Task: estimate the HSE06 hybrid DFT result for cubic antiperovskite Sr₃PbO (+2% (110) biaxial strain).
Answer: calculated E_gap 0.17 eV

Task: estimate the HISS+SOC result for Co1 Hf1 Ru1 Sc1 (#216).
Answer: calculated E_gap 0.00 eV

Q: What does DFT-LDA give for Al5 N2 P2 Sb1 (#160)?
A: The calculated E_gap is 0.00 eV.

Task: estimate the HISS+SOC result for I4 In1 K2 Na1 (#10) (uniaxially strained by +1.5% along [010]).
Answer: calculated E_gap 3.55 eV